Computed values

We ran rev-vdW-DF2 on Ir(CH3C(O)CHC(CH2)O) adsorbed on Si-terminated IrSi(011) (axes b < a < c) and found that its shortest bond from adsorbate Ir to surface Si is 2.27 Å, its shortest bond from adsorbate Ir to surface Ir is 2.64 Å, its shortest bond from adsorbate C to surface Si is 2.00 Å, its longest C-C bond length within the adsorbate is 1.50 Å, its longest Ir-O bond length within the adsorbate is 2.17 Å and its longest C-O bond length within the adsorbate is 1.27 Å.